[r2SCAN+rVV10] monoclinic GeSb2Se6 [P2_1/m, #11]: theoretical lowest direct bandgap = 0.26 eV
[r2SCAN+rVV10] tetragonal Cu3BeTe4 [I-42m, #121]: net magnetization = 0.00 μ_B/atom